First-principles data

## CrRh2Se4 (C2/m), (100) surface, ending in half a plane of Cr over 2 Se
r2SCAN results
mean tensile surface stress (τ11 + τ22)/2: 0.4 N/m

## SrSn3Se4 (Cmmm), (110) surface, ending in half a plane of Sn over 2 Se
r²SCAN+rVV10 results
perpendicular relaxation of the outermost tin atoms away from the slab's central plane: -0.29 Å

## Sb2F7 (P21/m), interstitial H
r²SCAN+rVV10 with HSE06 band edges results
number of unpaired electrons (q = +1): 0.00
number of unpaired electrons (q = 0): 1
number of unpaired electrons (q = -1): 0.00

## InAl2N3 (Cmc21), (100) surface, ending in Al over N, from the bulk band edges
HSE06 results
EA: 2.95 eV

## TbZrSb (103) (#139), Zr-terminated, with Sb beneath and, on the other side, Sb-terminated, with Tb beneath
r²SCAN+rVV10 results
average surface formation energy: 1.65 J m⁻²
average tensile surface stress (τ11 + τ22)/2: 1.0 N/m

## DyBi2O4I (P4/mmm), Pb on Bi's site
r²SCAN with HSE06 band edges results
remark: 4f levels left out
(0/-) thermodynamic transition level above the valence band edge: 0.40 eV
(0/-) thermodynamic transition level below the conduction band edge: 1.77 eV

## Rb2Cd(SeO3)2 (#166), fluorine dopant on an oxygen site (F(O))
HSE06 results
(+/0) thermodynamic transition level above the valence band edge: 2.61 eV
(+/0) thermodynamic transition level below the conduction band edge: 2.84 eV
(0/-) thermodynamic transition level above the valence band edge: 3.53 eV
(0/-) thermodynamic transition level below the conduction band edge: 1.92 eV

## ZnP2S6 (C2/c), interstitial Zn
DD-RSH-CAM results
remark: further charges may be stable
(2+/0) thermodynamic transition level above the valence band edge: 1.95 eV
(2+/0) thermodynamic transition level below the conduction band edge: 1.65 eV

## wurtzite ZnTe (#186), zinc-on-tellurium antisite defect (Zn(Te)), in the growth limit that most favours this defect
r²SCAN+rVV10 with HSE06 band edges results
energy of defect formation with the Fermi level at the gap centre: 2.72 eV

## CuHgSeBr (#51), magnesium dopant on a copper site (Mg(Cu))
r²SCAN+rVV10 with HSE06 band edges results
emission linewidth at 300 K for hole capture by the -1 charge state: 0.29 eV

## CaZrO3 (01-12) (#148), O-terminated, with O and Ca beneath
r2SCAN results
position of filled surface states above the valence band edge: 0.39 eV
depth of empty surface states below the conduction band minimum: 0.50 eV
mean tensile surface stress (τ11 + τ22)/2: 0.1 N/m

## Cu4ZnFeGe2S8 (102) (#38), Cu2S2-terminated, with FeGeS2 beneath, from the bulk band edges
HSE06 results
ionization potential (IP): 5.85 eV

## Ge7Si25 (#1), indium dopant on a germanium site (In(Ge)), Wyckoff 1a (1.0, 0.99, 0.25), at the chemical potential limit that most favors the defect
r²SCAN with HSE06 band edges results
energy of defect formation with the Fermi level at the gap centre: 1.07 eV

## MgHgZn2Se4 (#121), zinc vacancy defect (Vac(Zn))
r²SCAN+rVV10 with HSE06 band edges results
remark: further charges may be stable
(2+/0) thermodynamic transition level above the valence band edge: 0.30 eV
(2+/0) thermodynamic transition level below the conduction band edge: 1.68 eV
(-/2-) thermodynamic transition level above the valence band edge: 0.89 eV
(-/2-) thermodynamic transition level below the conduction band edge: 1.09 eV

## Mg3ZnO4 (Cm), interstitial O
HSE06 results
remark: further charges may be stable
(+/0) thermodynamic transition level above the valence band edge: 0.68 eV
(+/0) thermodynamic transition level below the conduction band edge: 3.64 eV
(0/2-) thermodynamic transition level above the valence band edge: 3.14 eV
(0/2-) thermodynamic transition level below the conduction band edge: 1.18 eV

## MnSiTe3 (#148)
r²SCAN+rVV10 results
area-normalized exfoliation energy: 19.7 meV Å⁻²
E_exfol/atom: 80 meV per atom
Fermi-level DOS of the isolated layer: 0.42 per eV per atom
work function W of the 2D sheet: 5.15 eV

## Hg2BeTe3 (#36), tellurium vacancy defect (Vac(Te)), 8b lattice site, (x, y, z) = (0.15, 0.19, 0.39), growth limit where this defect forms most easily
r²SCAN+rVV10 with HSE06 band edges results
formation energy at the VBM for charge state +2: 1.03 eV
formation energy at the VBM for charge state +1: 1.73 eV
formation energy at the VBM for charge state 0: 1.22 eV
formation energy at the VBM for charge state -1: 2.33 eV
formation energy at the VBM for charge state -2: 2.96 eV
formation energy at the VBM for charge state -3: 4.71 eV

## Cu2ZnGeTe3S (Cm), (10-1) surface, ending in Te2S over Te
r²SCAN+rVV10 results
workfunction: 5.68 eV

## HgCdTe2 (#31), tellurium-on-cadmium antisite defect (Te(Cd)), in the growth limit that most favours this defect
r²SCAN+rVV10 with HSE06 band edges results
formation energy at the VBM for charge state +2: 1.04 eV
formation energy at the VBM for charge state +1: 1.11 eV
formation energy at the VBM for charge state 0: 1.27 eV
formation energy at the VBM for charge state -1: 2.36 eV
formation energy at the VBM for charge state -2: 2.93 eV

## chalcopyrite AgInTe2, nickel dopant on an indium site (Ni(In))
r²SCAN+rVV10 with HSE06 band edges results
zero-phonon line for electron capture in charge state 0: 0.61 eV
reorganization energy for electron capture by the q = 0 defect: 0.14 eV
average phonon energy for electron capture in charge state 0: 13 meV
Huang–Rhys factor (lower bound) for electron capture in the 0 charge state: 11.0
classical energy barrier to non-radiative electron capture by the defect in charge state 0: 0.37 eV
emission peak energy for radiative electron capture in charge state 0: 0.46 eV

## η-Mo4Co2C (110), Co-terminated, with 2 Mo beneath
r2SCAN results
workfunction: 4.28 eV

## Mn13Si3 (100) (#99), Mn2Si2-terminated, with 4 Mn beneath
r2SCAN results
workfunction: 3.88 eV

## Fe(Sn0.75Zr0.25)2 (#140), random alloy
r2SCAN results
E_form: -0.01 eV per atom

## CaMgB14 (#74), magnesium vacancy defect (Vac(Mg))
HSE06 results
(-/2-) thermodynamic transition level above the valence band edge: 1.24 eV
(-/2-) thermodynamic transition level below the conduction band edge: 0.54 eV

## beta-Ca3N2, lanthanum dopant on a calcium site (La(Ca)), in the growth limit that most favours this defect
r²SCAN with HSE06 band edges results
remark: further charges may be stable
formation energy at the VBM for charge state +1: -1.15 eV
formation energy at the VBM for charge state 0: 0.54 eV

## hexagonal Na3P (P63/mmc), (10-11) surface, ending in Na over 2 Na, from the bulk band edges
r2SCAN results
EA: 1.67 eV

## stoiberite (Cu5V2O10), (001) facet, Cu-terminated, with 2 O, CuO and CuVO beneath
r2SCAN results
mean tensile surface stress (τ11 + τ22)/2: 0.2 N/m

## GaAs, S migration by the vacancy mechanism, zinc-blende, on As's site, paired with a vacancy of As, charge -2
RPA+ on r²SCAN's orbitals results
remark: this method missed its lab check
migration energy barrier for 3D percolation: 3.03 eV

## 4H-Ge (#194), substitutional phosphorus (P(Ge)), crystallographic site 4f, x/a = 1/3, y/b = 2/3, z/c = 0.16
HSE06 results
(+/0) thermodynamic transition level above the valence band edge: 0.57 eV
(+/0) thermodynamic transition level below the conduction band edge: 0.00 eV
experiment: Ge (Fd-3m): defect level below the conduction band = 0.0129 eV (for P, donor), defect level below the conduction band = 0.012 eV (for P, shallow donor)

## C-type FeP3O9 (010), FeO-terminated, with O beneath, from the bulk band edges
HSE06 results
ionization potential (IP): 10.41 eV

## Au3NbTe4 (#215), barium dopant on a gold site (Ba(Au))
HSE06 results
(+/0) thermodynamic transition level above the valence band edge: 1.00 eV
(+/0) thermodynamic transition level below the conduction band edge: 0.57 eV

## Ti2Sn3 (100) (#64), terminated by Ti0.75Sn0.75 (out of TiSn), with TiSn2 beneath
r2SCAN results
workfunction: 4.12 eV